First-principles data

r²SCAN run on cubic diamond (C), K_C finished: closest potassium–carbon distance, charge state -2 = 1.91 Å, displacement of K from the lattice site in charge state -2 = 0.33 Å
r²SCAN with semicore states run on low-density amorphous InGaZnO₄ (5.24 g/cm³), O atom (bonded to 2 Ga and 1 Zn at 1.81 to 1.95 Å), sample 1, generated by quenching, no defect introduced (remark: such values missed their lab check; a learned potential made the glass) finished: ¹⁷O C_Q = 5.20 MHz
r²SCAN+rVV10 run on Cu_3 on clean monoclinic HfO₂(1̄11), lowest-lying isomer found, unreacted with the support (remark: this method missed its lab check) finished: island binding energy per atom with respect to well-separated adatoms (> 0 if bound) = 0.83 eV, energy to remove one atom from the cluster as an isolated adatom = 0.85 eV, ΔE per atom relative to bulk metal = 1.63 eV, Eb/n relative to isolated gas-phase atoms (positive = bound) = 2.50 eV
ωB97X-D3(BJ) run on gaseous (CH2SiH2)2, name: 1,3-disilacyclobutane finished: vibrational zero-point energy = 2.395 eV
detailed balance with unit sticking on optB88-vdW//rev-vdW-DF2 run on CH3Cl adsorbed on Al/Ni-terminated NiAl(110) (remark: the same calculation in rev-vdW-DF2 missed its lab check on binding energies) finished: log10 of the thermal desorption rate constant k_des in s⁻¹ at 200 °C = 11.1, log10 of the thermal desorption rate constant k_des in s⁻¹ at 300 °C = 11.6, log10 of the thermal desorption rate constant k_des in s⁻¹ at 400 °C = 11.9
r²SCAN ΔSCF on HSE06 geometries run on SiO₂ film on Si₃N₄, N atom (bonded to 4 Si at 1.74 to 2.02 Å; 2.4 Å from the defect's centre; 6.1 Å into the amorphous Si3N4 from the interface) at an N vacancy (charge -3; 4.6 Å into the amorphous Si3N4 from the interface) in a stack (remark: atoms' shifts narrowly missed their lab check; one small model of the interface; atoms move off their sites) finished: N 1s BE shift vs. the same atom without the defect = -0.93 eV
transition-state theory on rev-vdW-DF2//r²SCAN+rVV10 run on methylated amorphous SiO2 (a model of SiOCH), with 2.8 Si-CH3 and 1.4 OH per nm², reaction O-H* + TiCl4 → O-TiCl3* + HCl, 1.45 nm² cell, gas at 10 Pa (remark: this method missed its lab check on sticking probabilities; one patch of a glass that a learned potential made; the slab may have a lower form) finished: log10 of the net turnover frequency in s⁻¹ at 150 °C, neglecting competing reactions = -0.3, log10 of the net turnover frequency in s⁻¹ at 250 °C, neglecting competing reactions = -0.3, log10 of the net turnover frequency in s⁻¹ at 350 °C, neglecting competing reactions = -0.2, log10 of the net turnover frequency in s⁻¹ at 450 °C, neglecting competing reactions = -0.2
r²SCAN + T-matrix and Boltzmann transport run on β-Si3N4 (P63/m), C on Si's site, charge -2, C relaxed off the site, no free-carrier scattering, 1e20 defects/cm³ (remark: this method missed its lab check on dopants that give free carriers; the defect's scattering is probably a little low; this method makes the pure crystal's conductivity far too high) finished: mean inverse phonon lifetime at 2 THz from defect-induced force-constant changes alone = 0.44 ns⁻¹, mean inverse phonon lifetime at 3 THz from defect-induced force-constant changes alone = 4.1 ns⁻¹, mean inverse phonon lifetime at 4 THz from defect-induced force-constant changes alone = 8.4 ns⁻¹, mean inverse phonon lifetime at 6 THz from defect-induced force-constant changes alone = 100 ns⁻¹, mean inverse phonon lifetime at 8 THz from defect-induced force-constant changes alone = 130 ns⁻¹, mean inverse phonon lifetime at 12 THz from defect-induced force-constant changes alone = 140 ns⁻¹
r²SCAN+rVV10 run on C-doped t-ZrO₂ (P42/nmc, 3.12% C on cation sites), zero stress, one Zr₃₁CO₆₄ special quasirandom structure (SQS) (remark: the cell is held, and may deform if free) finished: effective polar vibrational mode frequency = 217 cm-1
a collision-limit estimate on CCSD(T)//PBE0-D3(BJ) run on gas-phase reaction SnH3(vinyl) → SnH3 + vinyl (remark: not checked against measurements) finished: log10 k∞ (s⁻¹), upper bound, 200 °C = -16.7, log10 k∞ (s⁻¹), upper bound, 300 °C = -10.6, log10 k∞ (s⁻¹), upper bound, 400 °C = -6.4
optB88-vdW//rev-vdW-DF2 run on *CH₃CH₂CHC → *CH₃CHCHC + *H on CoSi₂(111) (Si-terminated) (remark: the same calculation in rev-vdW-DF2 missed its lab check) finished: forward barrier Ea,fwd, referenced to the adsorbed reactant = 1.01 eV
B2GP-PLYP-D3(BJ)//ωB97X-D3(BJ) run on the gas-phase dissociative electron attachment e⁻ + SiF2I → SiF2⁻ + I (remark: not checked against measurements) finished: minimum energy thermochemically required for the reaction at 0 K = 0.93 eV
B3LYP-D4/C-PCM with no outer waters run on Ti(C₄H₃O₆)(OH)₃(H₂O)²⁻ (aq), distorted octahedral, singlet, ligand bound by 1 alcohol O and 1 carboxyl O, protonated at alcohol O; ligand, in any protonation state: L-tartrate finished: maximum harmonic frequency ω_max = 3821 cm-1
HSE06 (relaxed in HSE06) run on O interstitial in amorphous Ga-Zn-O (Ga:Zn = 1:1), at a site where it rests at charge 0 as a peroxide ion, with O bonded to Zn at 1.99 Å, Ga at 2.01 Å, and O bonded to Ga at 1.89 Å (remark: a learned potential made the glass; not checked against measurements, and a related check on crystals missed; one site in one model; includes a lasting rearrangement of the glass) finished: effective Hubbard correlation energy U of the defect = -0.51 eV
HSE06 run on c-Si, Y_Si, total spin moment of 0 μB in the +1 charge state and 1 μB in the 0 charge state (remark: such barriers missed their lab check, and real ones can be far lower) finished: classical thermal barrier for hole capture from the 1D configuration-coordinate model, starting charge state 0 = 0.00 eV, ΔEb for h⁺ capture (Marcus), initial charge state 0 = 0.00 eV
r²SCAN run on amorphous In-Ga-Zn oxide (In:Ga:Zn = 3:1:2), 12 non-hydroxyl O atoms (those within 4 Å of the defect) at interstitial H (charge -1; as a hydroxyl; nearest metals Zn at 2.3 Å, Zn at 2.5 Å, In at 2.8 Å, In at 2.8 Å and Zn at 2.9 Å) (remark: not checked against measurements; a learned potential made the glass; it may ionize in a larger cell; metals trap two of the electrons, and in HSE06 such forms are almost never as stable as charge +1; without the cell's charged background, about 0.2 eV higher per unit of positive charge) finished: site-averaged initial-state O 1s CLBE shift relative to the same sites without the defect = 0.04 eV
r²SCAN+rVV10 run on wurtzite-structure Zn₀.₆₇Mg₀.₃₃O with 2.08% cation-site occupancy by germanium and 2.08% charge-compensating metal-site vacancies, zero stress, one Zn₃₀Mg₁₆GeO₄₈ special quasirandom structure (SQS) finished: mean qB(Zn) = 1.28 e, mean qB(Mg) = 1.74 e, mean qB(Ge) = 2.42 e, mean qB(O) = -1.43 e
scalar-relativistic MP2 run on single gas-phase pair of neutral Ge and As atoms, lowest-energy electronic solution found, head-on encounter, energy as ECM (remark: not checked against measurements) finished: turning-point distance for a collision energy of 1 eV = 1.693 Å, turning-point distance for a collision energy of 3 eV = 1.625 Å, turning-point distance for a collision energy of 10 eV = 1.476 Å, turning-point distance for a collision energy of 30 eV = 1.272 Å, turning-point distance for a collision energy of 100 eV = 1.016 Å, turning-point distance for a collision energy of 300 eV = 0.803 Å
rev-vdW-DF2//r²SCAN+rVV10 run on bare W(110) slab, reaction [C6H13S]* + HfCl4 → Cl* + [C6H13S]HfCl3 at a full inhibitor layer of hexanethiol (bound by HexSH → C6H13S* + ½ H2; 6.1 per nm²), less one molecule per cell,, surface cell area 1.48 nm² (remark: not checked against measurements; the reference layer relaxed to a lower form) finished: energy of the separated products relative to the separated reactants = 2.26 eV
PBEsol run on (303̄1) twin in WC-type TaN (remark: not checked against measurements) finished: excess energy of the grain boundary per unit area = 2.532 J/m^2
r²SCAN with a full core hole run on amorphous In-Ga-Zn oxide (In:Ga:Zn = 1:3:2), O atom (neighbours Ga at 1.85 Å (which has 4 O), Ga at 1.87 Å (4 O), Zn at 2.14 Å (3 O), Zn at 2.31 Å (4 O); 2.53 Å from the defect) at an O vacancy (charge 0; the missing O was bonded to 1 Ga and 3 Zn; nearest metals Zn at 1.4 Å, Ga at 1.6 Å, Zn at 2.0 Å, Zn at 2.0 Å and Ga at 3.1 Å), 1 eV broadening, energy scale calibrated to ZnO's measured peak (remark: not checked against measurements; a learned potential made the glass) finished: cross section at the 1st of 2 maxima in the O K-edge NEXAFS spectrum = 1.41 Mb, O K-edge XANES peak height (absolute cross section, 2nd of 2 peaks) = 0.44 Mb
rev-vdW-DF2//r²SCAN+rVV10 run on (2×2) reconstruction of clean GaAs(111)B, reaction InCH3(g) → InCH3* (adsorption of a growth species), 1.66 nm² supercell (remark: not checked against measurements; a bond of the slab itself opens) finished: ΔE_ads (negative when energetically favorable) = -1.45 eV
PBEsol with a finer k-mesh on r²SCAN+rVV10 geometries run on w-Al₀.₆₇Sc₀.₃₃N(0001) capacitor (Al(111) electrodes, shorted, V = 0), 8 cation planes thick, ordered alloy with zigzag chains of the rarer cation, fcc Al strained to fit the film, abrupt single-domain model, with 1 N removed and 1 O added for each outermost cation at its top interface (remark: not checked against measurements; an electrode reconstructed) finished: [E(P↑) − E(P↓)]/A = 0.24 J/m^2
LDA run on TiO₂ (rutile phase, 8-f.u. supercell, 3 Ti replaced with Ge), a single unstressed quasi-random cell (remark: not checked against measurements) finished: reaction energy for formation from 0.625 TiO₂ (rutile) + 0.375 GeO₂ (rutile) = 62.4 meV per formula unit